Computed values

HSE06 predicts that CsKP in No. 164 has a calculated band gap of 0.0 eV.
HSE06 predicts that HoHO (holmium hydride oxide) in No. 216 (remark: 4f levels left out) has a calculated band gap of 5.0 eV.